Compound	Space group	Case	Method	Remark	Result
gas-phase dissociation BMeBr → BMe + Br	-	-	r2SCAN-D4//ωB97X-D3(BJ)	not checked against measurements	dissociation energy at 0 K 3.77 eV
hydroxylated monoclinic HfO2(-111), with 2.3 terminal OH, 2.3 bridging OH and 2.3 H2O per nm²	-	reaction O-H* + SiMe3(NMe2) → O-SiMe3* + HNMe2 (first ligand exchange), cell area 1.31 nm²	r2SCAN+rVV10	-	vacuum-aligned highest occupied eigenvalue of the initial slab -6.56 eV; vacuum-referenced LUMO level of the slab prior to the reaction -1.74 eV; outward dipole change Δμ per cell (TS − initial surface) 0.54 e Å
titanium disilicide	No. 70	Pt_Ti, chemical potentials bounded by the elemental phases or spontaneous vacancy formation, competing compounds not considered	RPBE on r2SCAN geometries	not checked against measurements	solution energy of Pt under Ti-rich conditions, relative to bulk Pt 1.18 eV; solution energy of Pt under Si-rich conditions, relative to bulk Pt -0.37 eV
amorphous Ga-Zn oxide (Ga:Zn = 1:5)	-	O atom (bonded to 1 Ga and 3 Zn; 2.91 Å from the defect) at an O vacancy holding one H (charge -1; as H on metal; the missing O was bonded to 4 Zn; nearest metals Zn at 1.7 Å, Zn at 2.1 Å, Zn at 2.2 Å, Zn at 2.7 Å and Ga at 3.1 Å)	HSE06 on r2SCAN geometries	such values missed their lab check; a learned potential made the glass; it may ionize in a larger cell; metals trap two of the electrons, and in HSE06 such forms are almost never as stable as charge +1	¹⁷O QCC (C_Q) 2.68 MHz
non-polar orthorhombic HfO₂ (space group Pbcn) co-doped with 6.25 cat.% Y and 6.25 cat.% Ta	-	no applied stress, one SQS realization with cell contents Hf₂₈Y₂Ta₂O₆₄	r2SCAN	not checked against measurements	energy referenced to the polar Pca21 structure 16.2 meV per formula unit
gaseous HfCl3(acac)	-	name: (acetylacetonato)trichlorohafnium	r2SCAN-D4//ωB97X-D3(BJ)	not checked against measurements	VIE 9.26 eV; first adiabatic ionization energy 9.06 eV; VEA 1.29 eV; EA_adiab 1.81 eV; VDE of the anion 2.21 eV
carbon	No. 194	cleavage along the (0001) plane, graphite-like structure, interplanar spacing of 3.33 Å at the cut	optB88-vdW on rescaled r2SCAN+rVV10 geometries	not checked against measurements	work of cleavage into two relaxed (1×1) surfaces 0.450 J m-2; unrelaxed work of separation (both surfaces combined) 0.450 J m-2; maximum cohesive stress σ_max for rigid separation, estimated at the r2SCAN+rVV10 peak position 2.42 GPa
aq. Br₂ oxidation of InCl₂(H₂O)-AsH₂ (In-As bond, InAs cluster model)	-	3 addl. explicit H2O, 1 M etchant, alt. path (not lowest found), stepwise oxidation	LC-ωPBE-D3(BJ)/SMD//B3LYP-D4	this method missed its lab check; rough, as a constrained structure stands in for a saddle; the vibrations don't confirm a saddle; the metal has fewer neighbors than in many solids, so may react far more easily than its film; the metal may hold too few waters; ωB97M-V's barriers on metals are below measured ones	activation free energy at 25 °C (largest rise from the reactants or any earlier minimum) 20.6 kJ mol⁻¹
bare (110) face of RuAl	-	surface Al atom (bonded to 6 Ru and 4 Al, and to I of the adsorbate; level with the adsorbate-free surface's top heavy atom) beside reacted SiH2I2 (split into SiH (on Ru), H (on Ru), I (on Ru) and I (on Al and Ru)), at a coverage of 1.00/nm²	RPBE ΔSCF on r2SCAN+rVV10 geometries	its lab check passed, but had no case like this; its calibration, in a metal, may not carry over; other products may be lower	BE(Al 2p3/2) relative to the Fermi edge with single-line experimental calibration 72.42 eV
Si–N bond cleavage in the silicon nitride cluster model Si(NH₂)₂(OH)-NHSiH₃ by F⁻ with NH₄⁺ in aqueous solution	-	associative mechanism, 3 additional explicit waters, preformed etchant complex at 1 mol/L	PBE0-D3(BJ)/SMD//B3LYP-D4	this method missed its lab check; probably overstates the barrier, as another protonated group would leave first; ωB97M-V's Si-N barriers are far below those from measured etch rates	activation free energy at 25 °C (largest rise from the reactants or any earlier minimum) 47.4 kJ mol⁻¹; log₁₀(k_TST/s⁻¹) per bond (25 °C, [preassociated etchant] = 1 M) 4.5
gas-phase reaction Zn(N(CH3)2)(C2H5) → ZnH(C2H5) + CH3NCH2	-	-	ωB97M-V//PBE0-D3(BJ)	this method missed its lab check on main-group barriers	transition-state enthalpy relative to reactants at 298 K, one step 172.7 kJ mol⁻¹
LuPd₂Si₂ (lutetium palladium silicide)	No. 139	after r2SCAN structural relaxation	PBEsol + Boltzmann transport with a constant mean free path	not checked against measurements	orbital MR (B ⊥ I, Bλ = 100 T nm, three-axis average) 0.77 %; orbital MR (B ⊥ I, Bλ = 1000 T nm, three-axis average) 27 %; orbital Δρ/ρ (B ∥ I, three-axis average, Bℓ = 100 T nm) 0.34 %; orbital Δρ/ρ (B ∥ I, three-axis average, Bℓ = 1000 T nm) 13 %
fluorinated wurtzite ZnO(10-10), with 11.9 F per nm²	-	Cl atom (in Cl3Hf; bonded to Hf) of reacted HfCl4 (split into Cl3Hf (on F, O and Zn) and Cl (on Zn)), at a coverage of 0.75/nm²	HSE06 ΔSCF on r2SCAN+rVV10 geometries	its lab check passed, but had no case like this; the surface is metastable, as it has a lower form; other products may be lower	binding energy E_b of the chlorine 2p3/2 level with respect to the vacuum level of the surface without adsorbates (calibrated to one measured line) 205.24 eV
CsCl-type PdSc	-	single-crystalline, specularity parameter p = 0, average over crystal orientations	r2SCAN + a Boltzmann size-effect model	not checked against measurements; its bulk resistivity comes from a calculation that missed its lab check	ρ(295 K) of a square wire, w = h = 5 nm 26.5 μΩ·cm; ρ(295 K) of a square wire, w = h = 10 nm 18.0 μΩ·cm; ρ(295 K) of a square wire, w = h = 20 nm 13.9 μΩ·cm; ρ(295 K) of a square wire, w = h = 50 nm 11.6 μΩ·cm
gas-phase dissociative ionization e⁻ + InMe → In + CH3⁺ + 2 e⁻	-	-	r2SCAN-D4//ωB97X-D3(BJ)	not checked against measurements	thermochemical threshold at 0 K 12.17 eV
Al-doped polar orthorhombic ZrO₂ (Pca2₁) with Al on 18.8% of cation sites and charge-compensating vacancies on 4.69% of O sites	-	no applied stress, one SQS realization with cell contents Zr₂₆Al₆O₆₁	HSE06	not checked against measurements; the polar phase is strongly distorted	calculated band gap (counting any defect levels) 5.2 eV
bare (110) face of NiAl	-	F atom (bonded to Si; one of 2 alike) of intact adsorbed SiF2, at a coverage of 1.08/nm²	RPBE ΔSCF on r2SCAN+rVV10 geometries	not checked against measurements	ΔE_B(F 1s) relative to Si-bonded F in SiF₂ gas with the surface's pre-adsorption work function added -2.99 eV
amorphous In-Ga-Zn oxide (In:Ga:Zn = 1:2:1)	-	O atom (bonded to 1 In and 2 Ga at 1.83 to 2.13 Å), defect-free, quenched sample 3	r2SCAN	such values missed their lab check; a learned potential made the glass	¹⁷O QCC (C_Q) 3.44 MHz; η_Q 0.64
CuCl₂(001) surface	-	reaction Cu* + 2 Cl* + H2(g) → Cu vacancy + CuHCl(g) + HCl(g) at a top Cu atom (originally bonded to 4 Cl), 1.67 nm² supercell	rev-vdW-DF2//r2SCAN+rVV10	r2SCAN+rVV10 missed its lab check on which materials etch; a lower magnetic state may exist; its electronic state is in doubt	ΔE_overall per atom removed 4.01 eV
4H-silicon carbide	-	W_C, at the 2b Wyckoff position with 4 Si nearest neighbours, average distance 1.88 Å	r2SCAN	-	QTAIM charge of the W atom with the defect in the +3 charge state 0.23 e; QTAIM charge of the W atom with the defect in the +2 charge state -0.04 e; QTAIM charge of the W atom with the defect in the +1 charge state -0.48 e; QTAIM charge of the W atom with the defect in the 0 charge state -0.69 e; QTAIM charge of the W atom with the defect in the -1 charge state -0.51 e
isolated neutral V–In atom pair	-	most stable electronic state found	scalar-relativistic r2SCAN	-	HOMO level at 2 Å separation -3.59 eV; HOMO level at 2.2 Å separation -3.44 eV; HOMO level at 2.4 Å separation -3.35 eV
Ru(0001) with adsorbed NbCl₅ and no other surface species or termination layer	-	adsorbed without dissociation, 0.99/nm²	r2SCAN+rVV10	this method missed its lab check	energy of adsorption, negative when adsorption is favorable -4.63 eV
gaseous tetraethoxysilane (Si(OEt)4)	-	C atom (bonded to 3 H and C; one of 4 alike), isolated gas-phase molecule	RPBE ΔSCF on r2SCAN+rVV10 geometries	-	C 1s binding energy (referenced to the vacuum level, calibrated to one measured line) 290.38 eV; C 1s binding energy shift relative to C bonded to 4 H in gas-phase CH₄ -0.46 eV
H-covered Si(001)-2×1	-	loss peak (mostly the Si-H stretch of SiH2 bonded to two Si) in the infrared difference spectrum (after less before, reacting groups only, field normal to the surface, 20 cm-1 line width) of the step H* + H* → H2(g) (with one atom from each of two neighbouring top atoms that aren't dimerised (SiH-H and SiH-H); each site atom also has an outer H), 2.4 nm² cell	r2SCAN+rVV10	the product may have lower forms	ν̃_harm 2207 cm⁻¹